First-principles data

NiSi in Pnma, randomly placed Cu atoms on Ni sites, 12.0 per 100 lattice sites, or 24% of the Ni sites
functional: LDA on PBEsol geometries
remark: a cell changed shape, which a film might not allow
DOS at E<sub>F</sub>: 0.35 states/(eV atom)

NiAl (nickel monoaluminide) in Pm-3m, Ti randomly substituted for Al, 6.1 defects per 100 lattice sites, i.e. 12% of the Al sublattice
functional: LDA on PBEsol geometries
DOS at E<sub>F</sub>: 0.43 states/(eV atom)